monoclinic CdPb2SeTe2(110) slab (No. 12), 4.2 Å thin film by HSE → electron affinity (EA) 3.12 eV
monoclinic BiGeSbTe4 (No. 12), free-standing 2D crystal, 1 layer thick by rev-vdW-DF2 → electron affinity (EA) 4.34 eV
orthorhombic CdAs2 (cadmium diarsenide) (No. 33), (100) face, 10.3 Å thin film by LDA → electron affinity (EA) 3.73 eV
monoclinic ordered GaSe0.75S0.25 (No. 8), free-standing 2D crystal, 1 layer thick by r²SCAN (remark: doubtful) → electron affinity (EA) 3.65 eV